Simulation summary

Task: estimate the DFT-HSE06 result for a zirconium-for-silicon substitution neighboring a fluorine-for-oxygen substitution in low quartz (silica).
Answer: metastable transition level above valence band (+1/0) 5.91 eV, metastable transition level below conduction band (+1/0) 1.87 eV, metastable transition level above valence band (0/-1) 4.60 eV and metastable transition level below conduction band (0/-1) 3.19 eV

Q: What does r2SCAN+rVV10 give for Ni1 Te5 (Cmmm, No. 65)?
A: The exfoliation energy is 19.2 meV/Å², the exfoliation energy is 75 meV/atom, the exfoliation energy from a better stacking is 24.6 meV/Å², the layer states at Fermi level is 0.35 per eV per atom and the layer work function is 4.51 eV.

Q: What does DFT-r2SCAN give for the (1 0 0) surface plane of rutile titanium dioxide (O-terminated, with Ti beneath)?
A: The outer atoms move out from slab middle (O) is 0.05 Å.

Q: What does r2SCAN+rVV10 give for the (0 1 1) surface plane of C12H10N2O4SZn (C2/c, No. 15) (terminated by H (out of CH3), with N (out of HNO), CH (out of C2H), C (out of C2H), H, HO (out of HNO), CH2 (out of CH3) and H beneath)?
A: The filled surface states above valence top is 1.14 eV, the empty surface states below conduction bottom is 0.72 eV and the tensile surface stress averaged over directions is -0.1 N/m.

Q: What does r2SCAN on a learned potential's paths give for F migration by the interstitial mechanism in rutile MgF2 (P42/mnm) (charge: -1, path: the easiest that leads in all three directions)?
A: The migration barrier in all three directions is 0.01 eV.

Q: What does DFT-r2SCAN give for a neutral tin monovacancy in kagome iron monostannide (2d site at (1/3, 2/3, 0.5), Sn-rich limit) (remark: ends as Fe on Sn's site beside a vacancy of Fe)?
A: The defect formation energy is 1.53 eV.

Task: estimate the DFT-r2SCAN result for the (1 1 0) surface plane of Al1 Fe1 Rh1 Ti1 (F-43m, No. 216) (Al1 Fe1 Rh1 Ti1-terminated, with Al1 Fe1 Rh1 Ti1 beneath).
Answer: tensile surface stress averaged over directions 2.7 N/m

Q: What does DFT-HSE06 give for Sc on Hf's site next to W on Hf's site in monoclinic HfO2 (P21/c)?
A: The transition level above valence band (-1/-2) is 5.11 eV and the transition level below conduction band (-1/-2) is 0.58 eV.

Q: What does DFT-HSE06 give for the (0 1 0) surface plane of Dy3 Ga1 S6 (Cmc21, No. 36) (terminated by 2 S, with S beneath, from the bulk band edges) (remark: 4f levels left out)?
A: The ionization potential is 7.57 eV.

Q: What does DFT-HSE06 give for a hafnium-for-lanthanum substitution neighboring a hafnium-for-lanthanum substitution in hexagonal lanthanum oxide (P-3m1, No. 164)?
A: The binding energy (positive if they attract) (Fermi level at mid-gap) is 0.19 eV.

Q: What does DFT-HSE06 give for a carbon-for-nitrogen substitution in Ba2 N2 Zn1 (I4/mmm, No. 139)?
A: The transition level above valence band (+1/0) is 0.41 eV, the transition level below conduction band (+1/0) is 0.87 eV, the transition level above valence band (0/-1) is 0.90 eV and the transition level below conduction band (0/-1) is 0.38 eV.

Q: What does r2SCAN with HSE06 band edges give for Tm on Ti's site in Ti3O3N2 (Cmcm) (site 4c at 0 0.2 0.25, in equilibrium with the phases into which the crystal would decompose)?
A: The formation energy with Fermi level in mid gap is 2.18 eV.